Computed values

| Compound | Symmetry | Functional | Remark | Result |
|---|---|---|---|---|
| cubic Ni3Sb4U3 | #220 | DFT (PBEsol) | - | largest site-resolved magnetic moment 1.82 Bohr magnetons; net magnetization 0.35 T; modulus of the electron spin polarization P(E_F) 100 %; energy by which FM order is favored over the best competing order 34 meV per magnetic atom |
| rhombohedral CdCoS2 | #166 | r2SCAN+rVV10 | the magnetic order is undecided | largest site-resolved magnetic moment 2.44 Bohr magnetons; net magnetization 0.00 T |
| tetragonal O25Ti4W6 | #82 | r2SCAN+U | the magnetic order is undecided | largest site-resolved magnetic moment 0.63 Bohr magnetons; net magnetization 0.05 T; modulus of the electron spin polarization P(E_F) 89 %; energy by which FM order is favored over the best competing order 0.0 meV per magnetic atom |
| triclinic MoS8Se8Si7 | #1 | r2SCAN+rVV10 | the magnetic order is undecided | largest site-resolved magnetic moment 1.17 Bohr magnetons; net magnetization 0.04 T; energy by which FM order is favored over the best competing order -1 meV per magnetic atom |
| rhombohedral IrNi13O14 | #148 | r2SCAN+U | - | largest site-resolved magnetic moment 1.66 Bohr magnetons; net magnetization 0.04 T; modulus of the electron spin polarization P(E_F) 100 %; energy by which FM order is favored over the best competing order -75 meV per magnetic atom |
| tetragonal CrMn4Si2 | #129 | DFT (r2SCAN) | - | largest site-resolved magnetic moment 3.23 Bohr magnetons; net magnetization 0.00 T; modulus of the electron spin polarization P(E_F) 0.00 %; energy by which FM order is favored over the best competing order -181 meV per magnetic atom |
| monoclinic CuNb2O9Sr3 | #12 | r2SCAN+U+rVV10 | - | largest site-resolved magnetic moment 0.74 Bohr magnetons; net magnetization 0.00 T; energy by which FM order is favored over the best competing order -2 meV per magnetic atom |
| Pr4N2F | R-3m | DFT (PBEsol) | 4f moments left out; the magnetic order is undecided | largest site-resolved magnetic moment 0.05 Bohr magnetons; net magnetization 0.05 T; modulus of the electron spin polarization P(E_F) 1 % |
| orthorhombic Li2MgMnO6Sc2 | #70 | r2SCAN+U | - | largest site-resolved magnetic moment 4.22 Bohr magnetons; net magnetization 0.00 T; energy by which FM order is favored over the best competing order -2 meV per magnetic atom |
| trigonal C2Sc2Ti | #164 | DFT (r2SCAN) | the magnetic order is undecided | largest site-resolved magnetic moment 0.04 Bohr magnetons; net magnetization 0.06 T; modulus of the electron spin polarization P(E_F) 28 % |
| cubic TiZn4Zr | #216 | DFT (r2SCAN) | - | largest site-resolved magnetic moment 1.36 Bohr magnetons; net magnetization 0.31 T; modulus of the electron spin polarization P(E_F) 21 %; energy by which FM order is favored over the best competing order 48 meV per magnetic atom |
| rhombohedral AsFe3O7 | #160 | DFT (r2SCAN) | - | largest site-resolved magnetic moment 3.72 Bohr magnetons; net magnetization 0.00 T; energy by which FM order is favored over the best competing order -228 meV per magnetic atom |
| trigonal Al4Co5P2 | #164 | DFT (r2SCAN) | the magnetic order is undecided | largest site-resolved magnetic moment 0.96 Bohr magnetons; net magnetization 0.00 T; modulus of the electron spin polarization P(E_F) 0.00 %; energy by which FM order is favored over the best competing order -3 meV per magnetic atom |
| orthorhombic AgFeSe2 | #72 | DFT (r2SCAN) | - | largest site-resolved magnetic moment 3.34 Bohr magnetons; net magnetization 0.00 T; energy by which FM order is favored over the best competing order -462 meV per magnetic atom |
| monoclinic Ca8HNi15O39Si | #6 | r2SCAN+U | the magnetic order is undecided | largest site-resolved magnetic moment 1.62 Bohr magnetons; net magnetization 0.01 T; modulus of the electron spin polarization P(E_F) 13 %; energy by which FM order is favored over the best competing order -3 meV per magnetic atom |
| monoclinic Ca2FeGaO6 | #14 | r2SCAN+rVV10 | - | largest site-resolved magnetic moment 2.37 Bohr magnetons; net magnetization 0.00 T; energy by which FM order is favored over the best competing order -12 meV per magnetic atom |
| tetragonal Co2CuPt5 | #139 | DFT (r2SCAN) | - | largest site-resolved magnetic moment 2.23 Bohr magnetons; net magnetization 0.58 T; modulus of the electron spin polarization P(E_F) 42 %; energy by which FM order is favored over the best competing order 4 meV per magnetic atom |
| monoclinic C3La2Ta2 | #12 | DFT (r2SCAN) | the magnetic order is undecided | largest site-resolved magnetic moment 0.03 Bohr magnetons; net magnetization 0.03 T; modulus of the electron spin polarization P(E_F) 4 % |
| tetragonal Ge4Mn4W | #87 | DFT (r2SCAN) | - | largest site-resolved magnetic moment 3.20 Bohr magnetons; net magnetization 0.00 T; modulus of the electron spin polarization P(E_F) 0.00 %; energy by which FM order is favored over the best competing order -46 meV per magnetic atom |
| Ti2Mo2Mn | R-3m | DFT (r2SCAN) | - | largest site-resolved magnetic moment 2.46 Bohr magnetons; net magnetization 0.00 T; modulus of the electron spin polarization P(E_F) 0.00 %; energy by which FM order is favored over the best competing order -7 meV per magnetic atom |
| AgCo3O6 | Cmcm | DFT (r2SCAN) | the magnetic order is undecided | largest site-resolved magnetic moment 0.55 Bohr magnetons; net magnetization 0.19 T; modulus of the electron spin polarization P(E_F) 100 %; energy by which FM order is favored over the best competing order 0.0 meV per magnetic atom |
| Fe2TiGa | Fm-3m | DFT (r2SCAN) | - | largest site-resolved magnetic moment 2.57 Bohr magnetons; net magnetization 0.82 T; modulus of the electron spin polarization P(E_F) 67 % |
| trigonal Fe4GaSb | #156 | DFT (r2SCAN) | - | largest site-resolved magnetic moment 2.90 Bohr magnetons; net magnetization 1.38 T; modulus of the electron spin polarization P(E_F) 61 %; energy by which FM order is favored over the best competing order 7.7 meV per magnetic atom |
| Mg2Co12Ni8GaB6 | Fm-3m | DFT (r2SCAN) | - | largest site-resolved magnetic moment 1.62 Bohr magnetons; net magnetization 0.81 T; modulus of the electron spin polarization P(E_F) 42 %; energy by which FM order is favored over the best competing order 68.7 meV per magnetic atom |
| cubic Ge16Rh6Ru25Ti17 | #217 | DFT (r2SCAN) | the magnetic order is undecided | largest site-resolved magnetic moment 0.11 Bohr magnetons; net magnetization 0.02 T; modulus of the electron spin polarization P(E_F) 75 %; energy by which FM order is favored over the best competing order 1 meV per magnetic atom |
| tetragonal Co6GeSi | #141 | DFT (r2SCAN) | - | largest site-resolved magnetic moment 1.85 Bohr magnetons; net magnetization 1.17 T; modulus of the electron spin polarization P(E_F) 44 %; energy by which FM order is favored over the best competing order 124 meV per magnetic atom |
| TaCr2C2As | P63/mmc | DFT (r2SCAN) | - | largest site-resolved magnetic moment 2.03 Bohr magnetons; net magnetization 0.69 T; modulus of the electron spin polarization P(E_F) 52 %; energy by which FM order is favored over the best competing order 40 meV per magnetic atom |
| tetragonal BaCoO6SrU | #86 | r2SCAN+U | the magnetic order is undecided | largest site-resolved magnetic moment 2.61 Bohr magnetons; net magnetization 0.00 T; energy by which FM order is favored over the best competing order 0.0 meV per magnetic atom |
| hexagonal CGe3La2Th3 | #193 | DFT (r2SCAN) | the magnetic order is undecided | largest site-resolved magnetic moment 0.09 Bohr magnetons; net magnetization 0.03 T; modulus of the electron spin polarization P(E_F) 5 % |
| Er8MnAl7O24 | P-1 | r2SCAN0 | 4f moments left out; the magnetic order is undecided | largest site-resolved magnetic moment 3.32 Bohr magnetons; net magnetization 0.12 T; energy by which FM order is favored over the best competing order 0.0 meV per magnetic atom |
| SrRh3O6 | Pnma | DFT (r2SCAN) | the magnetic order is undecided | largest site-resolved magnetic moment 0.21 Bohr magnetons; net magnetization 0.01 T; modulus of the electron spin polarization P(E_F) 33 %; energy by which FM order is favored over the best competing order 0.0 meV per magnetic atom |
| cubic CeCo27Mn26 | #221 | DFT (r2SCAN) | - | largest site-resolved magnetic moment 3.18 Bohr magnetons; net magnetization 2.04 T; modulus of the electron spin polarization P(E_F) 100 %; energy by which FM order is favored over the best competing order 12 meV per magnetic atom |